Calculated properties

LDA predicts that a neutral Se vacancy (site 3 of 3) in Zr4S2Se3Te3 [P3m1] (48-atom cell) (remark: doubtful) has a total magnetic moment per cell of 0.269 μ_B and a largest atomic spin magnetic moment of 0.021 μ_B.

r²SCAN predicts that a neutral native vanadium interstitial in LuAgV4O12 [P-1, no. 2] (supercell of 36 atoms) has a total magnetic moment per cell of 5 μ_B and a largest atomic spin magnetic moment of 1.015 μ_B.

PET-OMat-S (machine-learned potential) gives the (010) surface of CdHg2Te3 [Imm2] (13.8 Å film) a surface energy of 0.10 J m⁻².

MACE-MPA-0+D3(BJ) (machine-learned potential) predicts that a sheet of WSSe [P-3m1] (1 layer) has an energy of cleavage of 0.54 J m⁻².

PBEsol+D3(BJ) gives the chalcopyrite copper indium selenide(110) surface (slab thickness = 8.3 Å) an electron affinity of 4.49 eV. Experiment gives CuInSe2 (chalcopyrite, I-42d) an electron affinity of 4.6 eV (p-type).

PBE gives the AlGa3N4(010) surface [Cm, no. 8] (slab thickness = 4.8 Å) a mean nearest-neighbour distance of 1.870 Å, a height difference between the highest and lowest nuclei in the film of 3.311 Å and a separation of the closest pair of atoms of 1.806 Å.

PBE gives a two-dimensional (2D) nanosheet of Sn3GeSe4 [Cm, no. 8] (layer count 1) (remark: doubtful) an ionisation energy of 3.83 eV.

LDA gives the MnNiAl2(110) surface [P4/mmm, no. 123] (slab thickness = 7.8 Å) a mean nearest-neighbour distance of 2.422 Å, a height difference between the highest and lowest nuclei in the film of 6.102 Å and a separation of the closest pair of atoms of 2.374 Å.

r²SCAN gives a neutral Li-site vacancy (V_Li) (next to 4 Li and 4 Pb) in Li3Pb [Fm-3m, no. 225] (supercell of 32 atoms) a density of states N(E) averaged over approximately E_F ± 0.4 eV of 0.324 states/eV per atom.

PBE gives FeCoNiAl [P4mm, no. 99] a density of states N(E) averaged over approximately E_F ± 0.2 eV of 0.856 states/eV per atom, an average electron speed at the Fermi level of 2.439 10⁵ m/s, a spin polarisation near the Fermi level of -57.64 % and a largest atomic spin magnetic moment of 2.786 μ_B.

r²SCAN predicts that a Fe dopant on a Cu site (Fe_Cu) (16-fold site) in AuBe5-type LuCu5 (site fraction 1/20) has a density of states N(E) averaged over approximately E_F ± 0.4 eV of 0.618 states/eV per atom, a spin polarisation near the Fermi level of -23.68 %, a total magnetic moment per cell of 3.14 μ_B and a largest atomic spin magnetic moment of 3.249 μ_B.

PET-OMat-S (machine-learned potential) gives TaNbAsP [Imm2, no. 44] a VRH shear modulus G of 100.8 GPa, a VRH-averaged elastic modulus E of 255.1 GPa, an isotropic Poisson ratio (VRH) of 0.265, a longitudinal sound speed in the polycrystalline material of 5.814 km s⁻¹, a transverse elastic wave velocity in the polycrystal of 3.288 km s⁻¹ and a Debye temperature from elastic constants of 424.2 K.